First-principles data

At the EAM (force field) level, Ta₈Al [I4/mmm] (-0.5% isotropic strain within the (001) plane) (remark: without LO-TO splitting) shows a highest-frequency Γ mode without LO–TO splitting of 244 1/cm.